Computed values

compound	symmetry	system	method	remark	optical absorption edge (taken at α = 1 μm⁻¹, SOC included) [eV]
Tl$_2$Au$_4$Se$_3$	Pmmn	gap: HSE06, wavelength: 589, thickness: 500	PBE with spin-orbit coupling, by independent particles and with the shift to HSE06's gap, where absorption reaches 1 per μm	-	1.45
orthorhombic lead difluoride	-	gap: HSE06, wavelength: 589, thickness: 500	PBE with spin-orbit coupling, by independent particles and with the shift to HSE06's gap, where absorption reaches 1 per μm	by direct transitions alone, 0.32 eV above the indirect gap	5.52
Pb$_3$Pa$_2$O$_8$	I4/mmm	gap: HSE06, wavelength: 589, thickness: 500	PBE with spin-orbit coupling, by independent particles and with the shift to HSE06's gap, where absorption reaches 1 per μm	by direct transitions alone, 0.30 eV above the indirect gap	3.03
MgInGaTe$_4$	I$\bar{4}$	gap: HSE06, wavelength: 589, thickness: 500	PBE with spin-orbit coupling, by independent particles and with the shift to HSE06's gap, where absorption reaches 1 per μm	-	2.05